Simulation summary

We ran LDA on Cd_In (6-fold site) in magnesium indium oxide (MgIn2O4) in Imma, no. 74 (1 in 8) (remark: doubtful: it includes the strain energy of another functional's geometry) and found that its substitution energy is 3.2 eV.
We ran OFR2 on Lu_Sc in Sc3RuGa3Ge2 in P31m, no. 157 (1 in 9) (remark: doubtful: it includes the strain energy of another functional's geometry) and found that its substitution energy is 0.0 eV.
When Co_Si in Ir2Si in Pnma, no. 62 (1 in 8) is calculated with MACE-MPA-0 (machine-learned potential), the substitution energy is 2.2 eV.
We ran PET-OMat-S (machine-learned potential) on La substituting for Ca (site 2 of 3) in Sr3Ca5 in Cmmm (1 in 20) and found that its substitution energy is 0.5 eV.
When F substituting for O (site 3 of 6) in CuI2O6 in P21 (1 in 24) is calculated with PBEsol, the substitution energy is -0.9 eV.
We ran PBEsol on Sn substituting for Se in Ag3NO3Se in R3c (1 in 4) (remark: doubtful) and found that its substitution energy is -0.3 eV.
We ran HSE06 on Ga substituting for In in Mg2HfIn in P4/mmm (1 in 8) and found that its substitution energy is -0.2 eV.
When Lu_Pd in cubic palladium diselenide (1 in 8) is calculated with HSE06 (remark: doubtful: it includes the strain energy of another functional's geometry), the substitution energy is -2.8 eV.
We ran TM on P_N (site 2 of 3) in Ga6Al2N3As5 in P1, no. 1 (1 in 6) (remark: doubtful: it includes the strain energy of another functional's geometry) and found that its substitution energy is 0.3 eV.
When S_P in In3NP2 in Imm2, no. 44 (1 in 10) is calculated with r²SCAN+SOC (remark: doubtful: it includes the strain energy of another functional's geometry), the substitution energy is -0.5 eV.
We ran PBEsol on Ti_As in Cu3AsS4 in Pmn2_1, no. 31 (1 in 4) and found that its substitution energy is -3.2 eV.
When Al_Ge (site 2 of 4) in Sn3Ge4 in R-3m, no. 166 (1 in 24) is calculated with r2SCAN, the substitution energy is 0.4 eV.
When Rh substituting for Al in Ti3Al in P63/mmc (1 in 6) is calculated with PBEsol, the substitution energy is 0.5 eV.
We ran PBEsol on Ni_B in magnesium boron nitride (Mg3BN3) in P4/mmm, no. 123 (1 in 4) and found that its substitution energy is 3.1 eV.
When O_Cl (4-fold site) in potassium cadmium trichloride (KCdCl3) in Imma, no. 74 (1 in 18) is calculated with MS0 (remark: doubtful: it includes the strain energy of another functional's geometry), the substitution energy is 1.6 eV.
We ran PET-OMat-S (machine-learned potential) on Sn_Ge in ScNi9Ge2 in P4/mmm, no. 123 (1 in 8) and found that its substitution energy is 0.5 eV.
When Cu_Ir (next to 1 Cr and 11 Ir) in CrIr8 in I4/mmm, no. 139 (1 in 24) is calculated with HSE06 (remark: doubtful: it includes the strain energy of another functional's geometry), the substitution energy is 0.8 eV.
We ran r2SCAN on Cl_O (site 3 of 3) in BaI2O6 in C2/c, no. 15 (1 in 24) and found that its substitution energy is 1.8 eV.
When Ni_Ru in MgRuFeP2 in I-4m2, no. 119 (1 in 5) is calculated with PET-OMat-S (machine-learned potential), the substitution energy is 0.3 eV.
When Au_Pd (next to 1 As) in V2Pd8As in P-1, no. 2 (1 in 24) is calculated with PBEsol, the substitution energy is 0.5 eV.
We ran PET-OMAD-S (machine-learned potential) on V substituting for Re in Ba2CaReO6 in I4/m (1 in 4) (remark: doubtful) and found that its substitution energy is -2.6 eV.
When Zn_In in InAl7As8 in Pmm2, no. 25 (1 in 4) is calculated with PET-OMat-S (machine-learned potential), the substitution energy is 0.1 eV.
When Pb_Ti in rhombohedral BTO in R3m, no. 160 (1 in 7) is calculated with SCAN (remark: doubtful: it includes the strain energy of another functional's geometry), the substitution energy is 7.9 eV.
We ran BLYP on Ga substituting for Pb (next to 4 S and 2 Se) in PbSnSSe in P2/m (1 in 8) (remark: doubtful: it includes the strain energy of another functional's geometry) and found that its substitution energy is 0.5 eV.
When N_O (site 3 of 4) in strontium tetraborate (SrB4O7) in Pmn2_1, no. 31 (1 in 28) is calculated with PBEsol (remark: doubtful: the cell isn't fully relaxed), the substitution energy is 5.2 eV.
We ran PBEsol on Cd_Al (next to 2 As and 2 Sb) in GaAl3As3Sb in Amm2, no. 38 (1 in 12) (remark: doubtful) and found that its substitution energy is 1.1 eV.
We ran LDA on Co_Al in Mg3GaAlN4 in Cc, no. 9 (1 in 4) (remark: doubtful: it includes the strain energy of another functional's geometry) and found that its substitution energy is 4.6 eV.
We ran PBEsol on Zn substituting for Mn in L12 MnNi3 in Pm-3m (1 in 8) and found that its substitution energy is -0.2 eV.
When Al_As in LaPtAs in P6_3/mmc, no. 194 (1 in 12) is calculated with HSE06, the substitution energy is 1.4 eV.
We ran PBEsol on Ge_Sn in Ag2HgSnSTe3 in Cm, no. 8 (1 in 4) and found that its substitution energy is 0.3 eV.
When Bi_Zn (site 1 of 5) in MgZn5SeTe5 in P1, no. 1 (1 in 10) is calculated with PBEsol, the substitution energy is 2.0 eV.
When Ag substituting for Ru in CaRuRhC2 in I-4m2 (1 in 5) is calculated with r2SCAN, the substitution energy is 2.3 eV.